Simulation summary

At the r2SCAN+U+rVV10 shifted to the HSE06 gap level, RbFeRuCl6 (C2, no. 5) shows a refractive index along the b axis at 589 nm of 1.90, an index of refraction at 589 nm for light polarized 40° from the c-axis of 1.90 and a refractive index at 589 nm for light polarized at 41° to a of 1.92. According to r2SCAN shifted to the HSE06 gap, Ca3Ac2PuN6 (C2/m, no. 12) has an index of refraction at 589 nm for light polarized 18° from the c-axis of 2.77, a refractive index at 589 nm for light polarized at 37° to a of 2.92 and a refractive index along the b axis at 589 nm of 3.31. According to r2SCAN shifted to the HSE06 gap, LiHfSbS4 (Imma, no. 74) has a n (E ∥ a, λ = 589 nm) of 3.95, a refractive index along the b axis at 589 nm of 3.56 and a refractive index along the c axis at 589 nm of 3.87. According to r2SCAN shifted to the HSE06 gap, Na2Al2SeS3 (C2, no. 5) has a refractive index at 589 nm for light polarized at 9° to a of 2.06, a refractive index along the b axis at 589 nm of 2.09 and a principal refractive index at 589 nm (axis nearly normal to the ab plane) of 2.11. At the r2SCAN+rVV10 shifted to the HSE06 gap level, Rb2CeCu2Se4 (C2/m, no. 12) shows a refractive index along c* at a wavelength of 589 nm of 2.55, a refractive index along the b axis at 589 nm of 2.88 and a n (E ∥ a, λ = 589 nm) of 3.55. At the r2SCAN shifted to the HSE06 gap level, Li2CaSiS4 (I-42m, no. 121) shows a RI at 589 nm (polarization ⊥ c) of 2.22 and a refractive index along the c axis at 589 nm of 2.20. According to r2SCAN shifted to the HSE06 gap+SOC, Na3Bi2InS6 (C2/m, no. 12) has a refractive index along c* at a wavelength of 589 nm of 2.99, a n (E ∥ a, λ = 589 nm) of 3.45 and a refractive index along the b axis at 589 nm of 3.46. At the r2SCAN shifted to the HSE06 gap level, NpO(PO4) (Pnma, no. 62) shows a n (E ∥ a, λ = 589 nm) of 2.06, a refractive index along the b axis at 589 nm of 1.86 and a refractive index along the c axis at 589 nm of 1.84. At the r2SCAN+rVV10 shifted to the HSE06 gap level, C40H24CuN6O6 (P-1) shows an index of refraction at 589 nm for light polarized 39° from the c-axis of 1.66, a n(589 nm) at 26° from the b axis of 1.72 and a refractive index at 589 nm for light polarized at 27° to a of 2.48. At the r2SCAN+rVV10 shifted to the HSE06 gap level, CsBa2LaBr8 (Pmmm, no. 47) shows a n (E ∥ a, λ = 589 nm) of 1.80, a refractive index along the b axis at 589 nm of 1.82 and a refractive index along the c axis at 589 nm of 1.82. According to r2SCAN+rVV10 shifted to the HSE06 gap, Rb4AuICl2 (P2/m, no. 10) has a refractive index along c* at a wavelength of 589 nm of 1.81, a n (E ∥ a, λ = 589 nm) of 1.82 and a refractive index along the b axis at 589 nm of 1.83. At the r2SCAN+rVV10 shifted to the HSE06 gap level, NbOF3 (Cmcm) shows a n (E ∥ a, λ = 589 nm) of 1.82, a refractive index along the b axis at 589 nm of 1.86 and a refractive index along the c axis at 589 nm of 2.00.